Simulation summary

Task: estimate the r²SCAN result for Re on Ti's site in cubic SrTiO3 in Pm-3m.
Answer: minimum Re–O interatomic distance in charge state +3 1.87 Å, off-center displacement of Re (charge state +3) 0.00 Å, minimum Re–O interatomic distance in charge state +1 1.93 Å, off-center displacement of Re (charge state +1) 0.00 Å, minimum Re–O interatomic distance in charge state 0 1.98 Å and off-center displacement of Re (charge state 0) 0.00 Å